Calculated properties

With HSE06 + spin-orbit coupling, we obtain for electrons in Zr2RuPtSb2 in I-42d a thermopower S with 1e+18 carriers/cm³ at 300 K of -552 μV/K, a thermopower S with 1e+19 carriers/cm³ at 300 K of -356 μV/K, a thermopower S with 1e+20 carriers/cm³ at 300 K of -172 μV/K and a thermopower S with 1e+21 carriers/cm³ at 300 K of -55 μV/K.
With HSE06 + spin-orbit coupling, we obtain for hole carriers in oxovanadium(V) phosphate in P4/n (remark: The holes are so heavy that they may hop rather than move in bands, which the calculation assumes) a thermopower S with 1e+18 carriers/cm³ at 300 K of 844 μV/K, a thermopower S with 1e+19 carriers/cm³ at 300 K of 645 μV/K, a thermopower S with 1e+20 carriers/cm³ at 300 K of 447 μV/K and a thermopower S with 1e+21 carriers/cm³ at 300 K of 250 μV/K.